| compound | symmetry | system | functional | longest Rh–neighbour distance in the first coordination sphere [angstrom] | strain component in the direction normal to (001) [%] |
|---|---|---|---|---|---|
| Al3Rh4Mg | No. 65 | +0.5% biaxial strain in the (001) plane | DFT-r2SCAN | 3.115 | -0.324 |